| compound | symmetry | system | method | result |
|---|---|---|---|---|
| orthorhombic O12Sn3SrTi4 | Amm2 | pressurized to 4 GPa | r²SCAN | first-shell Sn bond distance (max.) 2.387 angstrom; volume change -7.540 % |
| monoclinic ordered Sn0.75Ge0.25Te | P2/c | uniaxial strain ε = +1.5% along [001] | r²SCAN | first-shell Sn bond distance (max.) 3.402 angstrom; average lateral strain -0.377 % |